1. layered hexagonal (held flat) ZnO with uncompensated vacancies on 2.08% of the O sites, σ = 0, Zn$_{48}$O$_{47}$ supercell: HSE06 on r2SCAN+rVV10 geometries (remark: this method missed its lab check) calculated band gap (counting any defect levels) 2.05 eV
2. gas-phase reaction Ti(NEt2)4 → Ti(NEt2)3 + NEt2: ωB97M-V//PBE0-D3(BJ) (remark: not checked against measurements) bond dissociation enthalpy at 298 K 309.8 kJ/mol, Gibbs energy of reaction at 298 K and 1 bar 245 kJ/mol, Gibbs energy of reaction at 500 K and 1 bar 201 kJ/mol, Gibbs energy of reaction at 700 K and 1 bar 159 kJ/mol
3. a-InGaZnO (In:Ga:Zn = 1:4:1), In atom (bonded to 6 O; 2.23 Å from the defect) at an O vacancy (charge 0; the missing O was bonded to 1 In and 2 Ga; nearest metals Ga at 1.3 Å, Ga at 1.6 Å, In at 2.2 Å, In at 3.4 Å and Ga at 3.4 Å): DFT (r2SCAN) (remark: such values missed their lab check, which had only other elements; a learned potential made the glass) quadrupole coupling C_Q of ¹¹⁵In 186 MHz, field-gradient asymmetry η 0.85
4. neutral F atom interacting with a neutral Bi atom in vacuum, ΔE = E$_{pair}$ − ΣE_atom, lowest electronic state identified: scalar-relativistic MP2 (remark: not checked against measurements) interaction energy (0.35 Å apart) 3168.1 eV, interaction energy (0.4 Å apart) 2228.5 eV, interaction energy (0.45 Å apart) 1608.4 eV, interaction energy (0.5 Å apart) 1179.6 eV, interaction energy (0.6 Å apart) 658.7 eV, interaction energy (0.7 Å apart) 386.1 eV
5. O2 adsorbed on Ru(0001) precovered with 1.3 dmbd per nm², 1.59 nm² cell, dmbd: 2,3-dimethylbutadiene: RPBE//rev-vdW-DF2 (remark: the same calculation in rev-vdW-DF2 missed its lab check on clean surfaces; an adsorbed state may be short-lived) adsorption energy (negative if bound) -1.52 eV
6. clean NiSi(010) surface (indexed in Pnma with b as the shortest axis), S atom (bonded to H and C, and to Ni of the surface) of intact adsorbed MeSH, coverage = 0.89/nm2: r2SCAN+rVV10 (remark: the thin slab distorts; the surface is metastable, as it has a lower form; at best metastable, as a reacted form is lower) bond length S-H 1.35 Å, bond length S-C 1.82 Å, bond length S-Ni (to the surface) 2.26 Å, height above the adsorbate-free surface's top heavy atom 2.3 Å
7. an O vacancy holding two H in amorphous In-Ga-Zn oxide (In:Ga:Zn = 5:1:6), mean over sites: HSE06 (relaxed in HSE06) + transition-state theory with r2SCAN prefactors (remark: a learned potential made the glass; not checked against measurements; a larger cell would probably lower r2SCAN's barrier at some sites) log10 of the lowest-barrier hop's rate per second (charge 0, from two H on metals to H2, at 100 °C) -5.4, log10 of the lowest-barrier hop's rate per second (charge 0, from two H on metals to H2, at 250 °C) 0.0, log10 of the lowest-barrier hop's rate per second (charge 0, from two H on metals to H2, at 400 °C) 3.0
8. gas-phase reaction Mo(iPr-amd)3 + H2 → MoH(iPr-amd)2 + HiPr-amd, iPr-amd: N,N'-diisopropylacetamidinato: transition-state theory on PBE0-D3(BJ) (remark: not checked against measurements; the saddle lies below the separated products; oxidative addition wasn't searched) log10 of the rate per molecule in s⁻¹ under 100 Pa of the co-reactant (200 °C) -7.6, log10 of the rate per molecule in s⁻¹ under 100 Pa of the co-reactant (300 °C) -5.6, log10 of the rate per molecule in s⁻¹ under 100 Pa of the co-reactant (400 °C) -4.2
9. Bi$_3$Se$_4$ (R$\bar{3}$m), r2SCAN-relaxed structure: LAK (remark: without dispersion, so weakly bound layers or chains may lie too far apart) ballistic conductance per area (across the (0001) plane) 0.112 ×10¹⁵ S/m², ballistic conductance per area (across the (10-10) plane) 0.270 ×10¹⁵ S/m², ballistic conductance per area (across the (11-20) plane) 0.280 ×10¹⁵ S/m², ballistic conductance per area (across the (10-11) plane) 0.268 ×10¹⁵ S/m²
10. low-density amorphous InGaZnO$_4$ (4.75 g/cm³), O atom (bonded to 2 In and 1 Zn; 1.70 Å from the defect) at interstitial H (charge +1; as a hydroxyl; nearest metals Ga at 2.5 Å, Ga at 2.5 Å, Zn at 2.6 Å, In at 2.9 Å and In at 3.2 Å): DFT (r2SCAN) (remark: such values missed their lab check; a learned potential made the glass; the structure isn't a minimum in HSE06) quadrupole coupling C_Q of ¹⁷O -3.40 MHz, field-gradient asymmetry η 0.72
11. aqueous Si–N bond cleavage in Si(NHSiH$_3$)F$_2$-NHSiH$_3$ (Si3N4 cluster model) by H2O with the assistance of H$_3$PO$_4$, 3 extra explicit H2O, [etchant] = 1 M, associative pathway: ωB97M-V/SMD//B3LYP-D4 (remark: this method missed its lab check; in ωB97M-V/SMD it lies below a neighboring minimum, so is no barrier from that side) Gibbs energy of the fifth transition state relative to the separated reactants (H transfer, 25 °C) -30.5 kJ/mol
12. gas-phase reaction Al(CH3CH(CH2)CH3)2(CH2CHCH2) → AlH(CH3CH(CH2)CH3)(CH2CHCH2) + CH3C(CH2)CH3: ωB97M-V//PBE0-D3(BJ) (remark: this method missed its lab check) reaction enthalpy at 298 K 103.1 kJ/mol
13. the reaction Al(CH3CH(CH2)CH3)Cl* → AlCl* + CH3CH(CH2)CH3* on Al-terminated Al3Ta(110): optB88-vdW//rev-vdW-DF2 (remark: the same calculation in rev-vdW-DF2 missed its lab check; no saddle, and the path may rise further; the top lies below the separated reactants or products) energy of the proposed path's top above the adsorbed reactant 0.62 eV
14. Si-Si bond cleavage in Si(OH)$_3$-SiH$_3$ (a cluster model of silicon) by HF$_2$⁻ in aqueous solution, 1 further explicit water, etchant at 1 mol/L, associative path: LC-ωPBE-D3(BJ)/SMD//B3LYP-D4 (remark: this method missed its lab check; with so few waters the separated reactants lie too high, so the etchant seems too reactive) Gibbs energy barrier at 25 °C (largest rise from the reactants or any minimum reached first) 74.0 kJ/mol, log10 of the Eyring rate per bond in s⁻¹ (25 °C, 1 mol/L of etchant) -0.2
15. H-transfer step from adsorbed CH$_3$CH$_2$CH$_2$CH$_2$ to the Rh(211) surface, CH$_3$CH$_2$CH$_2$CH$_2$* → CH$_3$CH$_2$CH$_2$CH* + H*: RPBE//rev-vdW-DF2 activation barrier from the adsorbed reactant 0.33 eV
16. gas-phase dissociation GaCl2(dmp) → GaCl2 + dmp, dmp: 3-dimethylaminopropyl: r2SCAN-D4//ωB97X-D3(BJ) (remark: not checked against measurements) bond dissociation energy at 0 K 3.90 eV
17. pristine Cu(111), (cyclopentadienyl)tris(dimethylamido)hafnium adsorbed on a full inhibitor layer of 1-octanethiol (bound by OctSH → C8H17S* + ½ H2; 6.1 per nm²), 1.48 nm² of surface per supercell: rev-vdW-DF2//r2SCAN+rVV10 (remark: not checked against measurements) molecular adsorption energy (negative if bound) -0.46 eV
18. one indium atom on an unsupported 1T-phase SnS$_2$ monolayer with one sulfur vacancy on the upper side: RPBE on r2SCAN+rVV10 geometries (remark: the same calculation in r2SCAN+rVV10 missed its lab check) binding energy (at its deepest site, against the free atom, positive if bound) 1.96 eV, energy relative to the free atom (at the transition state for passing through) 0.23 eV, energy relative to an adatom on the pristine sheet (at its deepest site) -0.17 eV, energy relative to an adatom on the pristine sheet (at the transition state for passing through) 2.03 eV
19. the gas-phase reaction WOCl4(OH2) → WOCl4 + H2O: CCSD(T)//PBE0-D3(BJ) bond dissociation enthalpy at 298 K 58.6 kJ/mol
20. CH$_3$C(CH$_2$)NC(CH$_3$)NCCH$_2$ on Ni-terminated delta-Ni$_2$Si(100) (axes b < a < c): rev-vdW-DF2 (remark: this method missed its lab check on binding energies) harmonic free energy of adsorption at 10 Pa (200 °C) -1.85 eV, harmonic free energy of adsorption at 10 Pa (300 °C) -1.49 eV, harmonic free energy of adsorption at 10 Pa (400 °C) -1.14 eV
21. β-Si$_3$N$_4$(0001) (NH$_2$: 6.0 nm⁻², NH: 6.0 nm⁻²), band of the bend of NH bonded to two Si (3 modes per cell) at the reacting site before the step N-H* + Hf(OMe)4 → N-Hf(OMe)3* + MeOH, computational cell 1.5 nm² in area: rev-vdW-DF2 (remark: not checked against measurements) infrared intensity (per cell, field normal to the surface) 32 km/mol
22. Σ51 (117)[1-10] symmetric tilt grain boundary in fluorite CoSi2: PBEsol + Landauer transport (remark: the same calculation in r2SCAN missed its lab check on pure metals' clean boundaries; may depend on the cell's size) specific resistance 1.88 fΩ m², mean electron reflection probability 60.3 %, Landauer conductance per area 0.3205 ×10¹⁵ S/m²
23. pristine W(110), reaction [C2H3O2]* + MoOF4 → F* + [C2H3O2]MoOF3* at a full inhibitor layer of acetic acid (bound by AcOH → C2H3O2* + ½ H2; 7.4 per nm²), 10 Pa gas pressure, 1.48 nm² cell: transition-state theory on rev-vdW-DF2//r2SCAN+rVV10 (remark: not checked against measurements; a higher saddle may lie on the way; each molecule is taken to wait as the bound ion; from a constrained structure, not a true saddle; the adsorbed precursor is ionized, so this holds only at about one per cell; with estimated vibrations) log10 of the rate constant of the reaction from the adsorbed state in s⁻¹ (400 °C) -8.0
24. isolated TiO$_2$(100) slab of 4 cation planes built from the α-PbO$_2$-like Pbcn phase, 4.5 x 5.5 x 4.9 Å reference cell for hkl, uncovered surfaces: r2SCAN+rVV10 (remark: this method missed its lab check) change from the bulk in the spacing between cation layers 1 and 2 (counted from the surface, mean of both faces) -1.4 %, change from the bulk in the spacing between cation layers 2 and 3 (counted from the surface, mean of both faces) -0.9 %